Compound	Symmetry	System	Method	Remark	Result
β-Si3N4	P63/m	As on N's site, on the N site with 3 Si neighbours at a mean 1.74 Å, net spin 1 μB at charge +1 and 0 μB at charge 0, in a metastable form at charge +1	HSE06	one charge is never the lowest (negative U); such values missed their lab check	E(q = +1, Req of q = 0) − E(q = +1, Req of q = +1) 0.99 eV; mean number of phonons emitted (Huang–Rhys factor) on relaxing in charge state +1 from the charge 0 geometry 20; effective harmonic phonon energy of the q = +1 potential energy curve in the +1/0 configuration coordinate diagram 42 meV; E(q = 0, Req of q = +1) − E(q = 0, Req of q = 0) 1.44 eV; mean number of phonons emitted (Huang–Rhys factor) on relaxing in charge state 0 from the charge +1 geometry 28; effective harmonic phonon energy of the q = 0 potential energy curve in the +1/0 configuration coordinate diagram 47 meV
Si-I	-	Os_i center, total magnetic moment 1 μB for q = +1 and 2 μB for q = 0	r2SCAN	such values missed their lab check	E(q = +1, Req of q = 0) − E(q = +1, Req of q = +1) 0.02 eV; mean number of phonons emitted (Huang–Rhys factor) on relaxing in charge state +1 from the charge 0 geometry 0.75; effective harmonic phonon energy of the q = +1 potential energy curve in the +1/0 configuration coordinate diagram 23 meV; E(q = 0, Req of q = +1) − E(q = 0, Req of q = 0) 0.02 eV; mean number of phonons emitted (Huang–Rhys factor) on relaxing in charge state 0 from the charge +1 geometry 0.75; effective harmonic phonon energy of the q = 0 potential energy curve in the +1/0 configuration coordinate diagram 23 meV
4H-SiC	-	Au_Si center, h configuration on the Si sublattice, M(q = -2) = 1 μ_B, M(q = -3) = 0 μ_B	DD-r2SCAN	such values missed their lab check	E(q = -2, Req of q = -3) − E(q = -2, Req of q = -2) 0.26 eV; mean number of phonons emitted (Huang–Rhys factor) on relaxing in charge state -2 from the charge -3 geometry 3.4; effective harmonic phonon energy of the q = -2 potential energy curve in the -2/-3 configuration coordinate diagram 64 meV; E(q = -3, Req of q = -2) − E(q = -3, Req of q = -3) 0.26 eV; mean number of phonons emitted (Huang–Rhys factor) on relaxing in charge state -3 from the charge -2 geometry 3.4; effective harmonic phonon energy of the q = -3 potential energy curve in the -2/-3 configuration coordinate diagram 66 meV
alpha-quartz SiO2	P3221	P on Si's site, net spin 1 μB at charge 0 and 0 μB at charge -1, in a metastable form at charge -1	DD-r2SCAN	one charge is never the lowest (negative U); such values missed their lab check	E(q = 0, Req of q = -1) − E(q = 0, Req of q = 0) 2.12 eV; mean number of phonons emitted (Huang–Rhys factor) on relaxing in charge state 0 from the charge -1 geometry 41; effective harmonic phonon energy of the q = 0 potential energy curve in the 0/-1 configuration coordinate diagram 47 meV; E(q = -1, Req of q = 0) − E(q = -1, Req of q = -1) 2.27 eV; mean number of phonons emitted (Huang–Rhys factor) on relaxing in charge state -1 from the charge 0 geometry 44; effective harmonic phonon energy of the q = -1 potential energy curve in the 0/-1 configuration coordinate diagram 47 meV
monoclinic HfO2	P2_1/c	N_i center, total magnetic moment 0 μB for q = -1 and 1 μB for q = -2	HSE06	one charge is never the lowest (negative U); such values missed their lab check	E(q = -1, Req of q = -2) − E(q = -1, Req of q = -1) 3.04 eV
wurtzite GaN	P6_3mc	Ta_Ga center, total magnetic moment 0 μB for q = +2 and 1 μB for q = +1	r2SCAN	one charge would lose its carrier to a band; from an extrapolated curve; such values missed their lab check	E(q = +1, Req of q = +2) − E(q = +1, Req of q = +1) 0.54 eV; mean number of phonons emitted (Huang–Rhys factor) on relaxing in charge state +1 from the charge +2 geometry 13
ZnGaInO4	P2/m	V_O-V_In complex, In and O sites in an ordered cation arrangement, the In site with 6 O neighbours (mean distance 2.19 Å), the O site with 3 In + 1 Zn (mean distance 2.12 Å), net moment of 1 μB in charge state +2 and 2 μB in charge state +1, taking the metastable configuration of charge state +1	r2SCAN	one charge is never the lowest (negative U); a lower electronic state was found; one charge would lose its carrier to a band; from an extrapolated curve; such values missed their lab check	E(q = +1, Req of q = +2) − E(q = +1, Req of q = +1) 0.69 eV; mean number of phonons emitted (Huang–Rhys factor) on relaxing in charge state +1 from the charge +2 geometry 38
β-Ga2O3	C2/m	N_O center, O site in a shell of 3 Ga, mean radius 1.91 Å, charge states +4 and +3 with net moments of 1 μB and 0 μB respectively	HISS	it has rearranged away from the named sites; the same atoms are lower as another defect; one charge is never the lowest (negative U); the spin is unsure; such values missed their lab check	E(q = +4, Req of q = +3) − E(q = +4, Req of q = +4) 1.88 eV; mean number of phonons emitted (Huang–Rhys factor) on relaxing in charge state +4 from the charge +3 geometry 51; effective harmonic phonon energy of the q = +4 potential energy curve in the +4/+3 configuration coordinate diagram 33 meV; E(q = +3, Req of q = +4) − E(q = +3, Req of q = +3) 1.76 eV; mean number of phonons emitted (Huang–Rhys factor) on relaxing in charge state +3 from the charge +4 geometry 43; effective harmonic phonon energy of the q = +3 potential energy curve in the +4/+3 configuration coordinate diagram 37 meV